MgAg2SiSe4 (I-4) was studied in r2SCAN+rVV10, where its computed smallest valence-to-conduction band gap at the same k-point equals 1.689 eV. MnNb4 (I4/m) (under biaxial strain of +1% in the (001) plane) was studied in PBEsol (remark: without LO-TO splitting), where its highest optical phonon frequency at Γ equals 252 1/cm. Within r2SCAN, Al2MnV (F-43m) (-1% uniaxial strain parallel to [110]) is found to have a volume per atom of 13 A^3/atom. HfPtZn2 (F-43m) was studied in LDA, where its elastic stiffness constant C44 equals 61.74 GPa and its Poisson's ratio from the Hill-averaged bulk and shear moduli equals 0.435. Within LDA, Sb3O4I (P4/mmm) is found to have a ΔE_f of -1.4 eV/atom. Within rVV10, Sb4Se3 (R-3m) (-2% uniaxial strain along [1-100]) is found to have a strain energy per atom of 2.025 meV atom⁻¹ and a longitudinal stress in uniaxial tension (+) or compression (−) of -1.044 GPa. Within r2SCAN, GaIn4Sb5 (Imm2) is found to have a ΔE_f of -0.2 eV/atom. Within PET-OMat-S (machine-learned potential), AgCNSe (Pnnm) is found to have a bulk modulus K of 6 GPa. ZrZn2Si (P4/mmm) (on the lattice of TiZn2Si) was studied in vdW-DF2, where its DOS within ~0.2 eV of E_F equals 0.299 states/eV per atom, its mean Fermi velocity ⟨v_F⟩ equals 7.305 10⁵ m/s, its orientationally averaged unscreened plasma frequency equals 5.986 eV, its basal-plane Drude plasma energy ħω_p equals 6.238 eV, its ω_p ∥ c equals 5.446 eV and its (ρλ)_avg over directions equals 12.81 10⁻¹⁶ Ω m². Co2YbGe2 (I4/mmm) was studied in HSE06, where its computed band gap E_g equals 0.0 eV. GaAu2Y3 (P4/mmm) (+1.5% uniaxial strain parallel to [100]) was studied in r2SCAN, where its DOS within ~0.2 eV of E_F equals 0.521 states/eV per atom, its strain energy per atom equals 1.349 meV atom⁻¹ and its longitudinal stress in uniaxial tension (+) or compression (−) equals 1.023 GPa. Ir3Re (P6_3/mmc) was studied in HSE06 (remark: doubtful), where its DOS within ~0.2 eV of E_F equals 0.847 states/eV per atom. Within r2SCAN, InBa3O (Pm-3m) (under biaxial strain of +3% in the (001) plane) is found to have a DOS within ~0.2 eV of E_F of 0.885 states/eV per atom, an orientationally averaged unscreened plasma frequency of 2.873 eV, a basal-plane Drude plasma energy ħω_p of 2.794 eV, an ω_p ∥ c of 3.024 eV, a (ρλ)_avg over directions of 20.93 10⁻¹⁶ Ω m² and a basal-plane ρλ of 22.34 10⁻¹⁶ Ω m². Ga2CuRu (P4/mmm) was studied in r2SCAN, where its DOS within ~0.2 eV of E_F equals 0.427 states/eV per atom. Within HSE06, In2CdO4 (P-42m) is found to have a computed band gap E_g of 2.2 eV. Within rVV10, W2HfS2Se4 (P3m1) is found to have a volume per atom of 22 A^3/atom. Within HSE06, GaBa2Si3 (Pmm2) is found to have a DOS within ~0.2 eV of E_F of 0.366 states/eV per atom. Ni5AsTe2 (I4/mmm) was studied in rVV10, where its minimum optical phonon frequency ω_min at the Γ point (imaginary modes negative) equals 68.62 1/cm. Within r2SCAN, Au2Mg2Cs2SeS3 (Cm) (remark: doubtful) is found to have a hole eff. mass (directional harmonic avg.) of 0.526 m_0. W2Nb2Si3Ge (Pm) was studied in WC (remark: doubtful: it includes the strain energy of another functional's geometry), where its ΔE_f equals -0.2 eV/atom. Zn3CdTe4 (P-43m) was studied in PBEsol, where its minimum optical phonon frequency ω_min at the Γ point (imaginary modes negative) equals 43.22 1/cm. Within PBEsol, MnPbF6 (R-3m) is found to have a bulk modulus K of 66 GPa. LaNaSe2 (P-3m1) was studied in r2SCAN, where its lattice constant a equals 4.293 angstrom, its unit cell dimension c equals 7.337 angstrom, its calculated density equals 4.535 g cm⁻³ and its average nearest-neighbor distance equals 3.053 angstrom. MnCoNiIn (F-43m) was studied in PBEsol, where its net spin moment equals 1.2 μB/atom.